Simulation summary

r2SCAN predicts that magnesium incorporated on the aluminum sublattice (Mg_Al) in aluminum nitride (AlN) (net spin 1 μB at charge 0 and 0 μB at charge -1) (remark: from an extrapolated curve; such barriers missed their lab check, and real ones can be far lower) has a classical hole capture barrier at charge -1 from the configuration coordinate diagram of 0.01 eV and a Marcus activation energy for hole capture by the defect in charge state -1 of 0.01 eV.